Formula	Space group	System	Theory	Remark	Result	measured
Mg2CdZn3O6	#156	-	MACE-MPA-0 (machine-learned potential)	-	enthalpy of formation -1.83 eV atom⁻¹	-
cubic perovskite cesium magnesium chloride	#221	P = 4 GPa	DFT-r2SCAN	-	cell parameter a 4.927 Å; ρ 3.659 g/cm³; average nearest-neighbor distance 2.668 Å; min. Mg–1NN distance 2.464 Å; longest Mg bond length in the first coordination shell 2.464 Å; relative volume change -8.666 %	CsMgCl3 (hexagonal, CsNiCl3 type, P63/mmc) at ambient pressure: density 3.09 g/cm³ (single crystal, X-ray density)
Y6Mg2AlIn3	#107	in the unit cell of Y6Zn2AlIn3	r2SCAN-L	-	N(E) within ~0.4 eV of EF 0.616 states/eV per atom	-
CsMg4PAs2	#123	P = 1.5 GPa	DFT-HSE06	without LO-TO splitting	highest Γ-point phonon frequency 332 1/cm	-
Lu2BiAsO8	#5	under biaxial strain of +2.4% in the (001) plane, other dimensions fixed	DFT-PBEsol	-	wavenumber of the lowest-lying optical phonon at the Brillouin zone centre (negative if imaginary) 58.64 1/cm	-
LiScI4	#10	-	HSE06+D3	-	wavenumber of the lowest-lying optical phonon at the Brillouin zone centre (negative if imaginary) 47.32 1/cm	-
Na3Li3TePo2	#44	ε = +2.25% along [001], all other strain components zero	DFT-PBEsol	-	low-frequency dielectric constant 9.6	-
SrAg2GaIn	#44	-	PET-OMAD-S (machine-learned potential)	doubtful: it relaxed to a cell whose proportions differ from the given one's by over 8%	modulus of rigidity (Hill average) 16.45 GPa; VRH-averaged elastic modulus E 44.88 GPa; Poisson's ratio (Voigt–Reuss–Hill average) 0.364; polycrystalline longitudinal elastic wave velocity vl 3.285 km/s; shear sound speed (polycrystalline) 1.518 km/s; Debye temperature (elastic) 179.8 K	-
La3LuLi4O4	#107	-	DFT-r2SCAN	-	enthalpy of formation -2.04 eV atom⁻¹	-
Na2GeN2	#139	-	DFT-r2SCAN	-	enthalpy of formation 0.06 eV atom⁻¹	-
K3HCl2	#164	+1.5% uniaxial strain parallel to [11-20]	DFT-PBEsol	without LO-TO splitting	highest Γ-point phonon frequency 608 1/cm	-
Sc2RuPd	P4/mmm	-	optB88-vdW	-	V/N 17.1 Å3/atom	-
ScCo3Al4	#229	-	DFT-PBEsol	-	bulk modulus K 140 GPa	-
SrWS4	#88	-	DFT-PBEsol	-	V/N 25.3 Å3/atom	-
LaYRu2Ge2Si4	Amm2	-	DFT-r2SCAN	-	V/N 18.1 Å3/atom	-
Cs2BiOF5	#107	-	r2SCAN+D3(BJ)-ATM	-	wavenumber of the lowest-lying optical phonon at the Brillouin zone centre (negative if imaginary) 48.86 1/cm; ⟨ε∞⟩ 2.255; n_avg (long-wavelength limit, mean over directions) 1.502; signed birefringence (nε − nω) 0.034	-